Simulation summary

anti-K2NiF4-type Ca4As2O
functional: r²SCAN+rVV10
ρ_calc: 3.46 g/cm^3
energy relative to competing phases: -54 meV/atom
cohesive energy Ec: 4.53 eV/atom

SrFe2SiO5 [P-1]
functional: r²SCAN+U
calculated smallest direct gap: 1.31 eV

Cr2O2(BO3) [C2/c]
functional: r²SCAN+U
formation energy per atom: -2.35 eV/atom

Li3IrH6 [P-31m]
functional: r2SCAN meta-GGA
average volume per atom: 10.3 Å3/atom

Sr2Sc2O5 [Pnma]
functional: r2SCAN meta-GGA
calculated smallest direct gap: 3.66 eV

Sc2PtAl [Fm-3m]
functional: r2SCAN meta-GGA
ρ_calc: 6.99 g/cm^3
energy relative to competing phases: 121 meV/atom
cohesive energy Ec: 5.19 eV/atom
DOS at EF: 0.57 per eV per atom

CaGe2Bi2 [P-1]
functional: r2SCAN meta-GGA
ρ_calc: 7.12 g/cm^3
energy relative to competing phases: 52 meV/atom
cohesive energy Ec: 3.21 eV/atom
DOS at EF: 0.18 per eV per atom

Y2Mn3Si [R-3m]
functional: r2SCAN meta-GGA
bulk modulus K: 68 GPa

U3Si (triuranium silicide) [C2/m]
functional: r2SCAN meta-GGA
shear modulus of elasticity: 69 GPa
E: 175 GPa
observed: U3Si (D0c type, I4/mcm): Young's modulus 153.96 GPa

TiWN3 [Cm]
functional: r2SCAN meta-GGA
net spin moment: 0.00 μB/atom

La2Cu2O5 [Pbam]
functional: r²SCAN+U
max. atomic moment: 0.59 μ_B
magnetisation μ0M: 0.00 T
magnetic energy difference ΔE = E_other − EFM (lowest-energy other order): -161 meV per magnetic atom

Co12Rh3Pt [Imm2]
functional: revTPSS
max. atomic moment: 1.85 μ_B
magnetisation μ0M: 1.51 T
abs((N_↑ − N_↓)/(N_↑ + N_↓)) at EF: 56 %
magnetic energy difference ΔE = E_other − EFM (lowest-energy other order): 266 meV per magnetic atom